Simulation summary

We ran transition-state theory on HSE06-D3(BJ)//r2SCAN+rVV10 on tricarbonyl(1,3-cyclohexadiene)ruthenium adsorbed on a full inhibitor layer of trimethoxy(propyl)silane (bound by Si(nPr)(OMe)3 + H* → SiC5H13O2* + CH4O; 2.8 per nm²) on a-SiO₂ with an OH site density of 4.1 sites/nm² (lateral cell area 1.45 nm², under 10 Pa of gas) (remark: not checked against measurements; one patch of a glass that a learned potential made; the slab has a lower form; with estimated vibrations) and found that its log10 of the equilibrium site occupancy (fraction of sites) by the intact molecule at 250 °C, neglecting reactions is -9.3.